{"formula": "Y-Rh-In-Al compound Y₃RhIn₂Al₃", "sg": "P-62m", "xc": "GGA-PBEsol", "enthalpy of formation [eV per atom]": -0.68}
{"formula": "titanium nitride (Ti₄N₅)", "sg": "I4/m", "xc": "DFT-LDA", "V/N [Å^3/atom]": 9.7}
{"formula": "Ni-Rh-Al compound Ni₃RhAl₆", "sg": "Amm2", "xc": "r²SCAN", "electronic DOS in a window of about ±0.4 eV centered on the Fermi energy [states/eV per atom]": 0.332, "highest zone-center phonon frequency of the computed cell [cm-1]": 401.6, "ΔH_mix relative to Ni₂Al₃ (I4/mmm) and Rh₂Al₃ (I4/mmm) [meV/atom]": 10.52}
{"formula": "cadmium lead fluoride (CdPbF₆)", "sg": "R-3", "xc": "QSGW", "calculated minimum vertical band gap [eV]": 7.394}
{"formula": "V-Cr-W compound VCrW", "sg": "Fmm2", "xc": "LAK", "remark": "doubtful: it includes the strain energy of another functional's geometry", "ΔH_mix relative to V₂W (I4/mmm) and Cr₂W (I4/mmm) [meV/atom]": -73.53}
{"formula": "magnesium copper silver antimonide (Mg₄CuAg₃Sb₄)", "sg": "P-43m", "xc": "HSE", "electronic DOS in a window of about ±0.4 eV centered on the Fermi energy [states/eV per atom]": 0.099}
{"formula": "RuCoNiAl3", "sg": "P4mm", "case": "+1% biaxial strain in the (110) plane", "xc": "HSE03", "electronic DOS in a window of about ±0.2 eV centered on the Fermi energy [states/eV per atom]": 0.224, "strain energy E_s [meV/atom]": 3.113, "mean in-plane stress σ_∥ (positive = tensile) [GPa]": 3.993}
{"formula": "Ca₂MgTeO₆", "sg": "C2/m", "xc": "MACE-MPA-0+D3(BJ) (machine-learned potential)", "enthalpy of formation [eV per atom]": -2.59}
{"formula": "Sc₂SbTe", "sg": "R3m", "xc": "PET-OMat-S (machine-learned potential)", "Voigt–Reuss–Hill shear modulus [GPa]": 32.22, "Young's modulus (Voigt–Reuss–Hill average) [GPa]": 82.31, "total-energy difference E − E_R-3m [meV/atom]": 38.58, "VRH Poisson's ratio": 0.277, "longitudinal sound velocity v_l (polycrystalline) [km/s]": 4.387, "S-wave velocity of the polycrystalline material [km/s]": 2.435}
{"formula": "HgZn4Se4Te", "sg": "Imm2", "xc": "HSE", "enthalpy of formation [eV per atom]": -0.69}
{"formula": "Pb3HgS4", "sg": "P4/mmm", "xc": "PET-OMat-S (machine-learned potential)", "Voigt–Reuss–Hill shear modulus [GPa]": 24.01, "Young's modulus (Voigt–Reuss–Hill average) [GPa]": 62.71, "elastic modulus C11 [GPa]": 81.99, "elastic modulus C12 [GPa]": 47.16, "elastic modulus C13 [GPa]": 29.60, "elastic modulus C33 [GPa]": 107.4}
{"formula": "yttrium scandium copper oxide (YScCu₂O₄)", "sg": "P-3m1", "xc": "r²SCAN+D3(BJ)", "V/N [Å^3/atom]": 13.9}